compound, symmetry, method, result
BaCuIn, Pnma, r²SCAN, hyperbolic window width 0.00 eV; mean imaginary part of the interband dielectric function from 800 to 2500 nm 37
Na3Sc3HfO8, #166, r²SCAN, Na-site V_zz -0.72 ×10²¹ V/m²; η of the EFG at Na 0.56; unsigned quadrupole coupling constant (QCC) of Na 1.82 MHz; highest pure quadrupole resonance frequency of sodium 0.957 MHz; Sc-site V_zz 2.86 ×10²¹ V/m²; η of the EFG at Sc 0.02
FeAlSb6, C2/m, r2SCAN+rVV10, magnitude of m_s(Fe) with SOC 1.41 Bohr magnetons
La5Ga2, Ibam, r²SCAN, hyperbolic window width 0.00 eV; mean imaginary part of the interband dielectric function from 800 to 2500 nm 49
Nb8Sn2Ge, C2/m, r²SCAN, CIELAB lightness 79; CIELAB a* 0.00; CIE b* 2; C*_ab 2
Ti3CoN, #63, r²SCAN, imaginary dielectric function ε_2 (interband only) at 0.5 eV 55; imaginary dielectric function ε_2 (interband only) at 0.75 eV 43; imaginary dielectric function ε_2 (interband only) at 1 eV 36; imaginary dielectric function ε_2 (interband only) at 1.25 eV 35; imaginary dielectric function ε_2 (interband only) at 1.5 eV 29; imaginary dielectric function ε_2 (interband only) at 2 eV 21
PuGa2, #191, r²SCAN, Ga-site V_zz 3.04 ×10²¹ V/m²; η of the EFG at Ga 0.00; unsigned quadrupole coupling constant (QCC) of Ga 12.5 MHz; highest pure quadrupole resonance frequency of gallium 6.27 MHz
CsPd2F6, #227, r²SCAN, closest Pd–F contact distance 2.08 Å; closest Cs–F contact distance 3.22 Å
TaNiPt, #40, r²SCAN, product of resistivity and electron mean free path along the least favourable axis 18.5 ×10⁻¹⁶ Ω m²
C12H16N4NiO4S, #15, r2SCAN+rVV10, total magnetic moment per atom 0.05 μB per atom
C4H10O, #1, r2SCAN+rVV10, closest H–O contact distance 0.98 Å; closest C–H contact distance 1.09 Å
K2PbHfTe4, #10, HSE, computed energy gap 0.86 eV
La3Pt7Cu2, #166, r²SCAN, average Bader volume per La atom 19.9 Å³; average Bader volume per Pt atom 20.0 Å³; average Bader volume per Cu atom 12.2 Å³
KCdAsBr6, #149, r2SCAN+rVV10, closest As–Br contact distance 2.66 Å; closest Cd–Br contact distance 2.77 Å; closest K–Br contact distance 3.22 Å
KErO2, #166, r²SCAN, closest Er–O contact distance 2.27 Å; closest K–O contact distance 2.77 Å
MnNi2Cu, #119, r²SCAN, CIELAB lightness 83; CIELAB a* 1; CIE b* 1; C*_ab 2
Ca2LaCu4Si4, #71, r²SCAN, formation energy from the elements -0.50 eV atom⁻¹
SrCaPdSi3, #69, r²SCAN, K_0 72 GPa
Ca2AuGe3, #69, r²SCAN, average Bader volume per Ca atom 14.6 Å³; average Bader volume per Au atom 29.8 Å³; average Bader volume per Ge atom 25.6 Å³
Sr5InAl8, #166, r²SCAN, In-site V_zz 2.38 ×10²¹ V/m²; η of the EFG at In 0.00; unsigned quadrupole coupling constant (QCC) of In 44.4 MHz; highest pure quadrupole resonance frequency of indium 7.39 MHz
V2Fe3Pt4, #12, r²SCAN, total magnetic moment per atom 0.67 μB per atom
Cs2CoBr4Cl2, Immm, r2SCAN+U+rVV10, μ_Co 2.03 Bohr magnetons; μ_Br -0.13 Bohr magnetons; μ_Cl -0.08 Bohr magnetons
Cs2LiPaSe4, #10, r2SCAN+rVV10 shifted to the HSE06 gap, refractive index at 46° from [001] at a wavelength of 589 nm 2.35; refractive index along the b axis at 589 nm 2.60; n(589 nm) at 30° from the a axis 2.66
aragonite-type AmBO3, -, r2SCAN shifted to the HSE06 gap, real part of the refractive index for E ∥ a at 589 nm 1.86; refractive index along the b axis at 589 nm 1.98; refractive index n_c at 589 nm 2.06
Ni8Ru, #139, r²SCAN, "volume dependence of the magnetic moment, ∂ln m/∂ln V 1.11; incompressibility K 217 GPa"
Tl4AtCl3, Cmmm, r2SCAN+rVV10 shifted to the HSE06 gap, refractive index extrapolated to infinite wavelength 2.25; electronic part of the relative permittivity (ε_el) 5.05; n(589 nm) 2.40; optical birefringence (λ → ∞) 0.011; Δn at 589 nm 0.026; photon energy at which the direct absorption coefficient reaches 1 μm⁻¹ 2.69 eV
Bi2CoPtO8, #65, r2SCAN+U, unsigned quadrupole coupling constant (QCC) of Co 105 MHz; highest pure quadrupole resonance frequency of cobalt 22.0 MHz
La2Rh, #166, r²SCAN, elastic constant C11 64.7 GPa; elastic constant C12 32.4 GPa; elastic constant C13 20.5 GPa; elastic constant C33 20.0 GPa; elastic constant C44 16.9 GPa; elastic constant C14 -4.6 GPa
YSc2Ga4, Immm, r²SCAN, elastic constant C11 117 GPa; elastic constant C12 49.8 GPa; elastic constant C13 43.6 GPa; elastic constant C22 172 GPa; elastic constant C23 41.6 GPa; elastic constant C33 192 GPa
Ag2BiF6, #31, HSE, computed single-spin-channel band gap 5.31 eV
TiMo3Fe8, #156, r²SCAN, nearest-neighbour Fe–Fe distance 2.37 Å; closest Mo–Fe contact distance 2.75 Å; closest Ti–Fe contact distance 2.79 Å
Rh4AuAl5, P4/mmm, r²SCAN, V/N 13.8 Å^3/atom